Cd$_6$SeS$_5$ (space group Cm, no. 8); optB88-vdW (remark: doubtful: it includes the strain energy of another functional's geometry); energy of mixing from CdSe and CdS in the F-43m structure: 2.537 meV/atom